ZnFeSi₂O₆ [C2/c]
functional: r2SCAN+U
resultant moment per magnetic site with spin orientations relaxed: 0.00 Bohr magnetons

Fe₁₀O₁₁ [P1̄]
functional: r2SCAN+U
resultant moment per magnetic site with spin orientations relaxed: 0.00 Bohr magnetons

FeNbTe₃ [P2₁/m]
functional: r2SCAN+rVV10
resultant moment per magnetic site with spin orientations relaxed: 0.00 Bohr magnetons

Fe₁₇O₁₈ [P1̄]
functional: r2SCAN+U
resultant moment per magnetic site with spin orientations relaxed: 0.00 Bohr magnetons